Y₂RuSi in Amm2, #38 was studied in DFT-HSE06, where its lowest optical phonon at the zone centre (negative if imaginary) equals 102.3 cm⁻¹.
Sr2GeI6 in R-3m was studied in r2SCAN+D3(BJ), where its lowest optical phonon at the zone centre (negative if imaginary) equals -49.48 cm⁻¹.
Within DFT-PBEsol, LuScIn4S8 in C2/m (-2% biaxial strain in the (010) plane) is found to have a lowest optical phonon at the zone centre (negative if imaginary) of 48.63 cm⁻¹.
Within vdW-DF-C09, ordered CdS₀.₅Se₀.₂₅Te₀.₂₅ in Amm2, #38 is found to have a lowest optical phonon at the zone centre (negative if imaginary) of 23.17 cm⁻¹.
Within r2SCAN+rVV10, TlCdFBr₂ in P2₁/m, #11 (+1% biaxial strain parallel to (001), zero out-of-plane strain) is found to have a lowest optical phonon at the zone centre (negative if imaginary) of 35.05 cm⁻¹.
Within SevenNet-0 (machine-learned potential), Cd₂Fe₃Si in R3̄m, #166 is found to have a lowest optical phonon at the zone centre (negative if imaginary) of 94.35 cm⁻¹.
AgCuCdSiSe₄ in I4̄, #82 (lattice fixed to that of AgCuZnSiSe₄) was studied in DFT-PBEsol, where its lowest optical phonon at the zone centre (negative if imaginary) equals 20.02 cm⁻¹.
Within DFT (LDA), TiRuIrGa in F4̄3m, #216 is found to have a lowest optical phonon at the zone centre (negative if imaginary) of 200.7 cm⁻¹.
Be₂CdSe₂Te in Cmc2₁, #36 was studied in DFT-PBEsol, where its lowest optical phonon at the zone centre (negative if imaginary) equals 47.54 cm⁻¹, its mean electronic relative permittivity equals 7.450 and its long-wavelength refractive index (mean over directions) equals 2.729.
CaCdGe in P4/nmm, #129 (lattice fixed to that of CaMgGe) was studied in PET-MAD-S 1.6 (machine-learned potential), where its lowest optical phonon at the zone centre (negative if imaginary) equals 80.51 cm⁻¹.
Within r2SCAN+rVV10, Ti₃Te₅Se in R3, #146 is found to have a lowest optical phonon at the zone centre (negative if imaginary) of 88.59 cm⁻¹.
Within MACE-MPA-0 (machine-learned potential), In₂Al₅N₄As₃ in Cm, #8 (remark: doubtful: it relaxed to a cell whose proportions differ from the given one's by over 8%) is found to have a lowest optical phonon at the zone centre (negative if imaginary) of 60.44 cm⁻¹.